Calculated properties

When the point defect Al_Mg in ordered Mg0.5Cd0.5Se [#160] (Δμ at the growth limit of lowest defect ΔH_f) is calculated with r²SCAN+rVV10 with HSE06 band edges, the charge-state +1 formation energy (E_F at the VB maximum) is -1.49 eV and the charge-state 0 formation energy (E_F at the VB maximum) is 0.79 eV. We ran r²SCAN on the (001) surface of CoAlSi [P21/m] (ending in Al over CoSi) and found that its surface relaxation Δz of the outer Al atoms (relative to the slab center, outward positive) is -0.07 Å. When a random alloy of Y0.25Sc0.75Ni4As2 [#136] is calculated with r²SCAN, the E_f is -0.62 eV/atom. When Zn on Ga's site in MgGa4O7 [C2/c] (site 8f at 0.12 0.44 0.71) is calculated with r²SCAN with HSE06 band edges, the full width at half maximum of the emission band at 300 K for electron capture at charge 0 is 0.64 eV. When the (1 0 1) facet of Ag4Ca [#87] (terminated by half a layer of Ag, with Ca beneath and, on the other side, terminated by half a layer of Ag, with Ag and Ag beneath) is calculated with r²SCAN, the mean specific surface energy is 0.92 J m-2 and the tensile surface stress averaged over both faces and all in-plane directions is 0.8 N/m. When the (1 1 2) facet of CuAu-ordered Ga0.5Al0.5As (GaAlAs2-terminated, with GaAlAs2 beneath, from the bulk band edges) is calculated with r²SCAN, the electron affinity (EA) is 3.91 eV. When the (0 1 -1) facet of PtPS4 [#2] (S-terminated, with S and 2 S beneath) is calculated with r²SCAN+rVV10, the γ_surf is 0.13 J m-2. When the (0 1 0) facet of cuspidine-type Ga2La4O9 (terminated by 2 Ga, with 2 O, half a layer of O, 2 O and 2 La beneath, from the bulk band edges) is calculated with r²SCAN, the E_vac − E_VBM is 6.01 eV. When the (0 0 1) facet of GaCo5 [#12] (terminated by 3 Co, with Co2Ga beneath) is calculated with r²SCAN, the work function Φ is 5.13 eV. When the (10-11) facet of Ga4BaO7 [#176] (terminated by half a layer of O, with Ba (out of BaO2), 2 O (out of BaO2), Ga, Ga, O, half a layer of O and Ga beneath, from the bulk band edges) is calculated with HSE, the E_vac − E_VBM is 7.63 eV. When the point defect Vac_Cl in C12H12CdCl2N2O2 [#2] (μ_i fixed by the host's decomposition phases) is calculated with r²SCAN+rVV10 with HSE06 band edges (remark: further charges may be stable), the charge-state +1 formation energy (E_F at the VB maximum) is -1.51 eV. When the point defect F_Se in DyPSe3S [#2] (Wyckoff position 2i (0.07, 0.04, 0.73)) is calculated with r²SCAN+rVV10 with HSE06 band edges (remark: 4f levels left out), the (+/0) defect level above the top of the valence band is 0.81 eV, the (+/0) defect level below the bottom of the conduction band is 1.32 eV, the (0/-) defect level above the top of the valence band is 1.18 eV and the (0/-) defect level below the bottom of the conduction band is 0.95 eV. When Cd vacancy in AgCd2InSe4 [I-42m] (in the growth that favours it most) is calculated with r²SCAN+rVV10 with HSE06 band edges (remark: further charges may be stable), the defect formation energy at mid-gap is 1.48 eV. When the (1 0 0) facet of Mn3Sb4N4H10O2S8 [#2] (SbH2S-terminated, with H beneath, from the bulk band edges) is calculated with HSE, the electron affinity (EA) is 3.09 eV. We ran r²SCAN with HSE06 band edges on the point defect Vac_Sr in calcium ferrite-type Sc2SrO4 and found that its zero-phonon line for electron capture in charge state -1 is 4.10 eV, its structural relaxation energy after a defect of charge -1 captures an electron is 1.14 eV, its avg. phonon energy (e⁻ capture at q = -1) is 58 meV, its lower limit of the Huang-Rhys parameter for electron capture at q = -1 is 19.7, its classical ΔE_b for nonradiative electron capture at charge -1 is 1.94 eV and its PL peak position for radiative electron capture by the -1 charge state is 2.97 eV. When the point defect Si_Ga in Ga2MgO4 [#91] (site 4b, x/a = 0.5, y/b = 0.24, z/c = 0) is calculated with DD-RSH-CAM (remark: further charges may be stable), the (+/0) defect level above the top of the valence band is 6.32 eV and the (+/0) defect level below the bottom of the conduction band is 0.04 eV.